According to CCSD(T)//ωB97X-D3(BJ), the gas-phase dissociation GaBr3(NHMe2) → GaBr2(NHMe2) + Br (remark: not checked against measurements) has a bond dissociation energy (BDE) at 0 K of 3.92 eV.
According to r2SCAN-D4//ωB97X-D3(BJ), the gas-phase dissociation AsCl2(hmds) → AsCl2 + hmds (hmds: bis(trimethylsilyl)amido) (remark: not checked against measurements) has a bond dissociation energy (BDE) at 0 K of 2.94 eV.